1. a free-standing (112) film of 8 cation layers cut from tetragonal (P42/nmc) HfO2, indexed on a 3.6 × 3.6 × 5.2 Å cell, 2×1 cell, bare: r2SCAN+rVV10 (remark: not checked against measurements; only metastable; rough) ΔE(S→T) 4.6 eV
2. free-standing ZrO<sub>2</sub> slab (parent phase: polar orthorhombic Pca21, orientation: (100), cation layers: 6), 26 Å² surface cell with 2 O chemisorbed on each side in a peroxide configuration, polar along [001]: r2SCAN+rVV10 (remark: not checked against measurements; rough) ΔE(S→T) 3.4 eV